| compound | symmetry | case | method | remark | electron affinity (EA) [eV] |
|---|---|---|---|---|---|
| monoclinic Cs6 Ga1 Sb3 | P2_1/m | (1 0 -1) facet, outermost layer Cs, subsurface 2 Cs, Sb, Cs and 2 Sb, from the bulk band edges | HSE06 hybrid DFT | - | 0.78 |
| orthorhombic Ag1 Ca1 Sb1 | Pnma | (2 1 0) facet, outermost layer Sb, subsurface Ca, from the bulk band edges | HSE06 hybrid DFT | - | 3.36 |
| orthorhombic Ba1 Nd1 S6 Sn2 | Pmc2_1 | (0 1 0) facet, outermost layer S, subsurface S and Ba, from the bulk band edges | r2SCAN meta-GGA | 4f levels left out | 4.99 |
| trigonal Cd1 Se2 Zn1 | P3m1 | (10-12) facet, outermost layer a half-occupied layer of Se, subsurface Zn, from the bulk band edges | HSE06 hybrid DFT | - | 5.00 |